[HSE06 ΔSCF] nitrided SiO2/4H-SiC(11-20), N atom (bonded to 3 Si at 1.76 to 1.79 Å; 1.8 Å from the defect's centre; 0.9 Å into the 4H-SiC from the interface) at a Si dangling bond (backed by two C and one N) (charge 0; spin moment 1 μB; 0.7 Å into the 4H-SiC from the interface) in a stack (remark: atoms' shifts narrowly missed their lab check; one small model of the interface; the mean of any spin-split line): E_B(N 1s) relative to E_VBM(4H-SiC), calibrated to one measured peak = 396.04 eV
[HSE06 on r2SCAN geometries] amorphous In-Zn oxide (In:Zn = 1:2), O atom (bonded to 2 In and 2 Zn; 2.57 Å from the defect) at an O vacancy (charge +2; the missing O was bonded to 4 In; nearest metals In at 2.1 Å, In at 2.2 Å, In at 2.4 Å, In at 2.8 Å and Zn at 3.0 Å) (remark: such values missed their lab check; a learned potential made the glass; includes a lasting rearrangement of the glass): ¹⁷O C_Q = 3.81 MHz
[harmonic transition-state theory on r2SCAN+rVV10//rev-vdW-DF2] the reaction SiH2OC(CH3)(CHC(CH3)(O))* → acac* + SiH2* on Ru(0001), acac: acetylacetonate (remark: the same calculation in rev-vdW-DF2 missed its lab check on barriers): decadic logarithm of the forward rate coefficient in s⁻¹ at 200 °C = 8.1, decadic logarithm of the forward rate coefficient in s⁻¹ at 300 °C = 9.1, decadic logarithm of the forward rate coefficient in s⁻¹ at 400 °C = 9.9, log10 of the backward rate constant in site⁻¹ s⁻¹ at 300 °C and unit coverages = 8.5
[GGA-PBEsol] gadolinium-doped wurtzite GaN (8.33% of cation sites), stress-free, single Ga44Gd4N48 special quasirandom structure, lowest-barrier path found without constraints for polarization reversal in 48 formula units (remark: not checked against measurements): transition-state energy for polarization switching, relative to the initial polar state = 93.9 meV per formula unit
[HSE] an O vacancy with added S near the interface of amorphous SiO2 on amorphous InGaZnO4 (model 2), 0.5 Å into the amorphous InGaZnO4 from interface 1 (remark: one site in one model): net spin moment of the cell at charge +1 = 1 μB, nearest-neighbor distance of the S atom, to Si, charge state +1 = 2.219 angstrom, Q(S) from IAO analysis, charge state +1 = -0.27 e, Hirshfeld spin population of the most spin-polarized atom, S, charge state +1 = 0.72 μB
[transition-state theory on r2SCAN+rVV10] amorphous Si3N4 with 4.3 NH2 and 4.3 NH per nm², reaction N-[C2H6ClSi]* + HfCl4 → N-HfCl3* + [C2H6ClSi]Cl at a full inhibitor layer of dichlorodimethylsilane (bound by SiMe2Cl2 + H* → SiC2H6Cl* + HCl; 2.6 per nm²), less one molecule per cell,, 1.16 nm² cell, gas at 10 Pa (remark: not checked against measurements; an unconfirmed saddle; its edge-sharing tetrahedra may be unusually reactive; one patch of a glass that a learned potential made; the slab has a lower form; with estimated vibrations): common logarithm of the net per-site reaction rate in s⁻¹ at 150 °C, competition from other reactions ignored = -28.9, common logarithm of the net per-site reaction rate in s⁻¹ at 250 °C, competition from other reactions ignored = -20.9, common logarithm of the net per-site reaction rate in s⁻¹ at 350 °C, competition from other reactions ignored = -16.6
[CCSD(T)//ωB97X-D3(BJ)] gaseous AuI2, name: gold diiodide (remark: not checked against measurements): vertical ionisation energy (VIE) = 8.80 eV
[scalar-relativistic r2SCAN] isolated system of one neutral rhenium atom and one neutral platinum atom, zero of energy at infinitely separated atoms, lowest electronic state obtained (remark: not checked against measurements): interatomic potential at 0.45 Å = 7687.5 eV, interatomic potential at 0.5 Å = 5384.9 eV, interatomic potential at 0.6 Å = 2733.8 eV, interatomic potential at 0.7 Å = 1500.8 eV, interatomic potential at 0.8 Å = 859.2 eV, interatomic potential at 0.9 Å = 505.5 eV
[r2SCAN on r2SCAN+rVV10 geometries] hydroxylated α-cristobalite SiO2(101) (single silanols, 4.9 OH/nm²), O atom (in C3H11HfO3Si; bonded to H and Hf; accepting an H bond from O; one of 2 alike) of the adsorbed product of the step Hf-O-H* + SiMe3(NMe2) → Hf-O-SiMe3* + HNMe2 (earlier: HfCl4 binds at O-H and loses Cl as HCl, then H2O replaces the grafted group's Cl with OH, releasing HCl (three times)), at a coverage of 0.61/nm² (remark: the product may have lower forms): O Bader charge (ground state) = -1.31 e, Bader charge on O in the core-hole state, including the charge of the hole = -0.78 e, ΔN_Bader of the adsorbate (core-hole state minus ground state, overestimates charge transfer) = 0.15, initial-state ΔBE(O 1s) range across like atoms (max − min) = 0.14 eV
[HSE06 on r2SCAN geometries] amorphous InGaZnO4 of low density (4.75 g/cm³), In atom (with a share of the trapped electrons; neighbours O at 2.12, 2.18 and 2.18 Å; nearest metal Zn at 2.49 Å; 4.74 Å from the defect) at interstitial H (charge -1; as a hydroxyl; nearest metals Zn at 2.4 Å, In at 2.7 Å, In at 2.8 Å, Zn at 2.9 Å and In at 2.9 Å) (remark: such values missed their lab check, which had only other elements; a learned potential made the glass; metals trap two of the electrons, and in HSE06 such forms are almost never as stable as charge +1; includes a lasting rearrangement of the glass): QCC C_Q for In-115 = -447 MHz, quadrupolar asymmetry = 0.34
[HSE06 (partly with r2SCAN force constants) + T-matrix and Boltzmann transport] C (space group Fd-3m, No. 227), substitutional F dopant, defect charge -1, spin moment 2 μ_B, concentration 1·10²⁰ cm⁻³, neglecting scattering by free electrons and holes (remark: the same calculation in r2SCAN missed its lab check on dopants that give free carriers; leaves out scattering by the defect's spin or reorientation; from a small supercell, whose images affect the defect strongly): phonon thermal conductivity at 200 K = 1280 W m⁻¹ K⁻¹, phonon thermal conductivity at 400 K = 541 W m⁻¹ K⁻¹, phonon thermal conductivity at 600 K = 457 W m⁻¹ K⁻¹
[LAK on r2SCAN geometries] amorphous mixed oxide of indium, gallium and zinc in the atomic proportions 3:1:1, In atom (bonded to 5 O; to 6 O without the defect; 2.76 Å from the defect) at interstitial H (charge +1; as a hydroxyl; nearest metals Zn at 2.5 Å, In at 2.7 Å, Zn at 2.7 Å, In at 2.8 Å and Zn at 2.8 Å) (remark: such values missed their lab check, which had only other elements; a learned potential made the glass): QCC C_Q for In-115 = -155 MHz
[B2GP-PLYP-D3(BJ)//ωB97X-D3(BJ)] the gas-phase dissociation AlMe3(CO) → AlMe2(CO) + CH3 (remark: not checked against measurements): 0 K bond dissociation energy = 2.99 eV
[HSE06 on r2SCAN+rVV10 geometries] 180° wall with an (010) wall plane in the polar o-phase (Pca2_1) of HfO2, with the tetragonal pattern reversed and the polar layers shifted by half a cell, strained across the polar axis by +1.5% along a and 0% along b (remark: not checked against measurements): domain-wall energy = 435 mJ/m², barrier for the whole wall to move one step, with oxygen staying in its cation tetrahedron = 215.0 mJ/m²
[ωB97M-V//ωB97X-D3(BJ)] gaseous ZnEt2(NCMe), name: (acetonitrile)diethylzinc (remark: not checked against measurements; the ion is at best metastable): VDE of the anion = 1.41 eV
[collision-limit rate theory on ωB97M-V//ωB97X-D3(BJ)] reaction of IrCl(CO)3 with HCOOH to form Ir(HCOO)(CO)3 and HCl in the gas phase (remark: this method missed its lab check on rates; no saddle was found, and the real rate may be far lower; a second search found a slower path, over a saddle): upper bound on log10 k_HPL at 100 °C (k in cm³/molecule/s) = -16.7, upper bound on log10 k_HPL at 200 °C (k in cm³/molecule/s) = -15.4, upper bound on log10 k_HPL at 300 °C (k in cm³/molecule/s) = -14.5, upper bound on log10 k_HPL at 400 °C (k in cm³/molecule/s) = -13.9
[DD-PBE0 on HSE06 geometries] diamond cubic Si (space group Fd-3m), Se on Si's site, charge +1, spin 1/2, about Td symmetry, nucleus: Si with 4 Si at 2.35 to 2.36 Å, 3.86 Å from the atom with the most spin, mean of 12 alike (remark: the isotropic part lacks core polarization): isotropic HFCC of ²⁹Si = -3.41 MHz, anisotropic ²⁹Si hyperfine constant b (A∥ = a + 2b) = -0.46 MHz
[ωB97M(2) with measured sublimation enthalpies] the reaction 2 Al(CH3)3(g) + MoO2F2(g) → Mo(s) + 2 AlF(g) + 2 CO(g) + 3 H2(g) + 4 CH3(g) (remark: the same calculation in ωB97M-V missed its lab check): Δ_rH(298 K) = 9.98 eV
[ωB97M(2)//PBE0-D3(BJ)] gas-phase reaction MoCp(allyl)(CO)2 + H2 → Mo(allyl)H(CO)2 + CpH (remark: not checked against measurements; the saddle lies below the separated products; oxidative addition wasn't searched): enthalpy of activation at 298 K (one step, relative to separated reactants) = 252.5 kJ mol⁻¹
[CCSD(T)//ωB97M-V] gas-phase reaction InBr3 + HF → InFBr2 + HBr (remark: not checked against measurements; the saddle lies below the separated products; a lower saddle may have been missed; the barrier from the reactants' complex may be much higher): enthalpy of activation at 298 K (one step, relative to separated reactants) = 33.3 kJ mol⁻¹
[HSE06 on r2SCAN geometries] 3C-SiC (F-43m) with Ge on 3.12% of the Si sites (1.5×10²¹ cm⁻³), periodic array of neutral dopants, at the undoped r2SCAN lattice, no spin-orbit coupling (remark: not checked against measurements): number of free carriers each dopant contributes to the host bands = 0.00, computed undoped host band gap = 2.223 eV, computed bandgap from the top of the filled bands to the bottom of the empty bands in the doped cell, on the sampled k-mesh = 2.233 eV
[r2SCAN ΔSCF] amorphous In-Ga-Zn oxide (In:Ga:Zn = 3:1:2), O atom (neighbours Ga at 1.93 Å (which has 5 O), In at 2.13 Å (6 O), In at 2.16 Å (6 O), Zn at 2.31 Å (5 O)), defect-free, quenched sample 1 (remark: not checked against measurements; a learned potential made the glass): O 1s binding energy relative to the average for oxygen in the defect-free film = 0.00 eV
[HSE] zinc-blende GeSi, complex of B incorporated on the Si sublattice and a missing Ge atom, chemically ordered alloy, total spin moment of 1 μ_B in the 0 charge state and 0 μ_B in the -1 charge state (remark: the same atoms are lower as another defect; the spin is unsure; such values missed their lab check): relaxation energy in charge state 0, from the equilibrium geometry of charge state -1 = 0.22 eV, Huang–Rhys factor on the q = 0 potential energy surface, starting from the q = -1 structure = 17, effective phonon energy ħΩ in charge state 0, along the 0/-1 configuration coordinate = 13 meV, relaxation energy in charge state -1, from the equilibrium geometry of charge state 0 = 0.31 eV, Huang–Rhys factor on the q = -1 potential energy surface, starting from the q = 0 structure = 21, effective phonon energy ħΩ in charge state -1, along the 0/-1 configuration coordinate = 15 meV
[optB88-vdW//r2SCAN+rVV10] a-TiO2 with a surface OH coverage of 4.1 per nm², (cyclopentadienyl)trimethoxohafnium adsorbed, slab cell with a surface area of 1.46 nm² (remark: not checked against measurements; one patch of a glass that a learned potential made): molecular E_ads, negative for exothermic adsorption = -2.23 eV